| Compound | Space group | System | Theory | Remark | Defect formation energy [eV] |
|---|---|---|---|---|---|
| monoclinic Zr2Ta2WC5 (zirconium tantalum tungsten carbide) | C2/m | neutral V_Zr center, pure-element reservoirs, 30-atom supercell | PET-MAD-S 1.6 (machine-learned potential) | - | 5.58 |
| Pb4SnTe5 | Immm | neutral Cu interstitial, 30-atom cell, from the pure elements | HSE06 | doubtful: it includes the strain energy of another functional's geometry | 1.13 |
| cubic LaTa4O12 (lanthanum tantalum oxide) | Im-3m | neutral H_i center, pure-element reservoirs, 34-atom supercell | r²SCAN+D3(BJ)-ATM | - | 2.55 |
| monoclinic Ag3Al5 intermetallic | P2/m | neutral Al_i center, Ag-rich environment, 32 atoms per supercell | r2SCAN | doubtful | 2.63 |
| rhombohedral Sc2PbHfO6 (scandium lead hafnium oxide) | R3 | neutral V_O center (site 2 of 2), pure-element reservoirs, 40-atom supercell | HSE06 | - | 6.06 |
| orthorhombic HfV6Ga6 intermetallic | Immm | neutral Vac_Ga center (13-fold site), pure-element reservoirs, 26-atom supercell | r2SCAN | - | 3.29 |
| hexagonal ScV3B8 (scandium vanadium boride) | P6/mmm | neutral Vac_B center (site 2 of 2), pure-element reservoirs, 48-atom supercell | PET-MAD-S 1.6 (machine-learned potential) | - | 1.18 |
| In3GaSeS3 | Pm | neutral S vacancy (next to 3 In), 32-atom cell, from the pure elements | r2SCAN | - | 2.48 |
| Ag2RhCl6 | R-3 | neutral Rh-on-Ag antisite, 36-atom cell, from the pure elements | HSE06+D3(BJ) | doubtful: it includes the strain energy of another functional's geometry | -2.93 |
| trigonal Hf2SSe3 | P3m1 | neutral Se_S center, pure-element reservoirs, 24-atom supercell | PBEsol | doubtful: it includes the strain energy of another functional's geometry | 0.47 |
| monoclinic KAlS2 (potassium aluminum sulfide) | C2 | neutral V_S center (4-fold site), pure-element reservoirs, 32-atom supercell | r2SCAN | - | 3.81 |
| Rb2HfClBr5 | I4mm | neutral Br-on-Cl antisite, 36-atom cell, from the pure elements | MACE-MPA-0 (machine-learned potential) | - | 0.46 |
| rhombohedral Cu3TaS3Te | R3m | neutral Ta_i center, pure-element reservoirs, 32-atom supercell | r²SCAN+D3(BJ)-ATM | doubtful: it includes the strain energy of another functional's geometry | 3.56 |
| Ta2CuAl5 | P4/mmm | neutral Cu vacancy, 32-atom cell, from the pure elements | r²SCAN+SOC | - | 1.61 |
| orthorhombic Si15C | Cmm2 | neutral C_i center, Si-rich environment, 32 atoms per supercell | r2SCAN | - | 1.42 |
| trigonal Sn5S4Se6 | P3m1 | neutral V_S center (site 4 of 4), pure-element reservoirs, 45-atom supercell | r²SCAN+D3(BJ) | - | 1.68 |
| hexagonal Ti6GaSi (titanium gallium silicide) | P-6m2 | neutral Ga_Ti center (site 1 of 2), pure-element reservoirs, 24-atom supercell | MACE-MPA-0 (machine-learned potential) | - | -0.08 |
| monoclinic InGaAl3P5 (indium gallium aluminum phosphide) | Cm | neutral V_P center (site 3 of 5), pure-element reservoirs, 30-atom supercell | r2SCAN | - | 4.77 |
| Ga8AsSb7 | Amm2 | neutral As-on-Sb antisite (site 1 of 4), 32-atom cell, from the pure elements | HSE06 | doubtful: it includes the strain energy of another functional's geometry | -0.24 |
| monoclinic Zr5AlSn2 intermetallic | C2/c | neutral Zr_i center, pure-element reservoirs, 32-atom supercell | HSE06 | doubtful: it includes the strain energy of another functional's geometry | 3.47 |
| tetragonal TaNbO4 (tantalum niobium oxide) | I4_1 | neutral V_O center (site 2 of 4), pure-element reservoirs, 24-atom supercell | SevenNet-l3i5+D3(BJ) (machine-learned potential) | - | 5.47 |
| Nb2CuSn | P4/mmm | neutral Nb vacancy, 32-atom cell, from the pure elements | r²SCAN+SOC | doubtful: it includes the strain energy of another functional's geometry | 1.39 |
| Hf2ZrN | Pnna | neutral N vacancy, 32-atom cell, from the pure elements | PBEsol | - | 4.14 |
| Cr2Ni13 | P-1 | neutral Ni vacancy (site 7 of 7), 30-atom cell, Ni-rich | r2SCAN | doubtful: the cells may be in different spin or electronic states, so their differences needn't come from the stated change | 0.14 |
| cubic Li2RhGa intermetallic | F-43m | neutral V_Rh center, pure-element reservoirs, 32-atom supercell | r2SCAN | - | 1.29 |
| monoclinic Ga6Al2P3As5 | Pm | neutral P_As center (site 2 of 5), pure-element reservoirs, 32-atom supercell | HSE06 | doubtful: it includes the strain energy of another functional's geometry | -0.10 |
| tetragonal Nb3WMo4 intermetallic | P4/mmm | neutral V_Mo center (14-fold site), pure-element reservoirs, 32-atom supercell | PBEsol | - | 3.77 |
| tetragonal HfTi3C2N2 | P4/mmm | neutral V_Ti center (next to 2 C and 4 N), pure-element reservoirs, 32-atom supercell | PET-OMat-S (machine-learned potential) | - | 4.59 |
| RuCu8Al3 | P3m1 | neutral Al vacancy (next to 5 Cu and 3 Ru), 48-atom cell, from the pure elements | HSE06 | doubtful: it includes the strain energy of another functional's geometry | 2.35 |
| orthorhombic Sr4MoVO8 (strontium molybdenum vanadium oxide) | Cmmm | neutral Vac_Sr center (site 2 of 2), pure-element reservoirs, 28-atom supercell | r²SCAN+D3(BJ)-ATM | - | 4.40 |
| cubic RhPdNiAl intermetallic | F-43m | neutral Ni_Pd center, pure-element reservoirs, 32-atom supercell | OFR2 | doubtful: it includes the strain energy of another functional's geometry | 0.51 |
| rhombohedral TiAgAl3 intermetallic | R3m | neutral V_Al center (next to 3 Ag and 9 Al), pure-element reservoirs, 35-atom supercell | PET-MAD-S 1.6 (machine-learned potential) | - | 0.77 |